Computed values

Sc2Zr4O8Se2S (P-3m1) was studied in r2SCAN+rVV10, where its calculated band gap equals 1.18 eV.